DFT results

crystal	symmetry	case	functional	remark	specific surface energy [J/m2]
Ti$_{4}$CrN$_{5}$ (1 1 0) surface	I4/mmm	8.4 Å thick layer	GGA-PBEsol	not the ground state	1.46
CaLaCuTe$_{3}$ (0 1 0) surface	P2$_{1}$/m	4.3 Å thick layer	r²SCAN	-	0.43
HfTeH2	R3m	(11-20) surface, 8.9 Å film	MS0	-	0.61
MgIrP (0 1 0) surface	P2$_{1}$/c	10.3 Å thick layer	LDA	doubtful: it includes the strain energy of another functional's geometry	1.77
CuZnBi (1 1 0) surface	F$\bar{4}$3m	10.9 Å thick layer	r2SCAN+SOC	doubtful: it includes the strain energy of another functional's geometry	0.53
wolframite-type GaNbO$_{4}$ (0 0 1) surface	-	4.9 Å thick layer	r²SCAN	-	1.24
AgMnSe$_{2}$ (10$\bar{1}$0) surface	P$\bar{3}$m1	6.5 Å thick layer	GGA-PBEsol	-	0.39
Pb$_{2}$Sn$_{2}$SeTe$_{3}$ (0 1 0) surface	C2/m	4.4 Å thick layer	HISS	doubtful: it includes the strain energy of another functional's geometry	0.16
RbLuO$_{2}$ (11$\bar{2}$0) surface	P6$_{3}$/mmc	8.5 Å thick layer	MACE-MPA-0 (machine-learned potential)	-	0.88
CaPt$_{2}$Ga$_{2}$ (1 0 0) surface	I4/mmm	6.1 Å thick layer	GGA-PBEsol	-	1.12
ScAu2Si	Cmcm	(001) surface, 10.4 Å film	MACE-MPA-0 (machine-learned potential)	-	1.34
SrPdZnGa$_{2}$ (1 0 0) surface	I$\bar{4}$m2	6.6 Å thick layer	HSE	doubtful: it includes the strain energy of another functional's geometry	0.87
TiCo$_{2}$P$_{2}$ (11$\bar{2}$0) surface	P$\bar{3}$m1	7.2 Å thick layer	r²SCAN	-	2.09
Rb$_{2}$PdN$_{2}$O$_{4}$Cl$_{2}$ (1 0 0) surface	Cmce	7.6 Å thick layer	LDA	doubtful: it includes the strain energy of another functional's geometry	0.16
ZrHgS$_{2}$ (11$\bar{2}$0) surface	R$\bar{3}$m	7.2 Å thick layer	HSE12s	doubtful: it includes the strain energy of another functional's geometry	0.50
Hf$_{4}$ZrC$_{2}$N$_{3}$ (1 0 0) surface	C2/m	9.3 Å thick layer	r²SCAN	-	2.92
KNaHg$_{2}$Br$_{6}$ (11$\bar{2}$0) surface	R$\bar{3}$	7.1 Å thick layer	PET-MAD-S 1.6 (machine-learned potential)	doubtful: the cells may differ in a second way, such as a distortion that only some of them made, so their differences needn't come from the stated change	0.09
Ca$_{2}$Mg$_{5}$Y (1 0 0) surface	I4/mmm	8.0 Å thick layer	HSE	doubtful: it includes the strain energy of another functional's geometry	0.71
CuNiO$_{2}$ (1 0 0) surface	C2/m	4.8 Å thick layer	r²SCAN	doubtful	0.74
Ti2V2GaS8	Imm2	(110) surface, 4.8 Å film	GGA-PBEsol	-	0.43
Mg4La2PtPd	Amm2	(010) surface, 4.3 Å film	GGA-PBEsol	-	0.94
NiZnAl$_{4}$ (1 1 0) surface	I4$_{1}$/amd	6.1 Å thick layer	SevenNet-l3i5 (machine-learned potential)	-	1.11
Pt$_{4}$Pd$_{5}$Zn (1 1 0) surface	Pmmm	9.0 Å thick layer	GGA-PBEsol	-	1.70
La3Au4Sn2	C2/m	(010) surface, 9.4 Å film	r2SCAN+SOC	doubtful: it includes the strain energy of another functional's geometry	1.12